Calculations on the initial uptake of bis(cyclopentadienyl)ruthenium after the inhibitor aniline (100 Pa; a full layer wherever it stays) on bare Ru(0001) versus methylated amorphous SiO₂ (a model of SiOCH), with 2.8 Si-CH₃ and 1.4 OH per nm² (10 Pa precursor partial pressure) with transition-state theory on r²SCAN+rVV10 (no better than guessing on published processes) (remark: this method missed its lab check on sticking probabilities; first steps on ideal surfaces, not a film's selectivity; one patch of a glass that a learned potential made; the slab may have a lower form; this approach missed its lab check on selectivity; uptake on Ru(0001) may be too high; uptake on SiOCH is rough) yield a lg of the substrate-to-substrate uptake rate ratio, Ru(0001) divided by SiOCH, T = 150 °C of 23.9, a lg of the substrate-to-substrate uptake rate ratio, Ru(0001) divided by SiOCH, T = 250 °C of 19.2 and a lg of the substrate-to-substrate uptake rate ratio, Ru(0001) divided by SiOCH, T = 350 °C of 16.0.